Computed values

Pt₅ZnAs (space group P4/mmm, tetragonal) was studied in DFT (r2SCAN), where its net magnetization equals 0.00 μB/atom.

SrMg2UN4 (space group I-42m) was studied in DFT (r2SCAN), where its net magnetization equals 0.00 μB/atom.

Ag₂BeSnS₄ (space group I-42m, tetragonal) was studied in DFT (r2SCAN), where its net magnetization equals 0.00 μB/atom.

Within r²SCAN+rVV10, Ba3Ag2 (space group I4/mmm) is found to have a net magnetization of 0.00 μB/atom.

ordered Mg₀.₂₅Cd₀.₇₅Se (space group P-43m, cubic) was studied in r²SCAN+rVV10, where its net magnetization equals 0.00 μB/atom.

Ca₂Cu(PO₄)₂ (space group P-1, triclinic) was studied in r²SCAN+U, where its net magnetization equals 0.00 μB/atom.

Sc2NCl2 (space group P-3m1) was studied in vdW-DF3-opt2, where its net magnetization equals 0.00 μB/atom.

Within r²SCANh, LiNb2O5 (space group Cmcm) is found to have a net magnetization of 0.00 μB/atom.